Simulation summary

potassium permanganate (KMnO4) (Pnma), holes
functional: HSE06 + SOC
remark: The holes are so heavy that they may hop rather than move in bands, which the calculation assumes
S at carrier concentration 1e+18 cm⁻³ and T = 300 K: 739 μV K⁻¹
S at carrier concentration 1e+19 cm⁻³ and T = 300 K: 541 μV K⁻¹
S at carrier concentration 1e+20 cm⁻³ and T = 300 K: 343 μV K⁻¹
S at carrier concentration 1e+21 cm⁻³ and T = 300 K: 150 μV K⁻¹

BiTe2 (C2/m), electrons
functional: HSE06 + SOC
S at carrier concentration 1e+18 cm⁻³ and T = 900 K: -8 μV K⁻¹
S at carrier concentration 1e+19 cm⁻³ and T = 900 K: -76 μV K⁻¹
S at carrier concentration 1e+20 cm⁻³ and T = 900 K: -171 μV K⁻¹
S at carrier concentration 1e+21 cm⁻³ and T = 900 K: -65 μV K⁻¹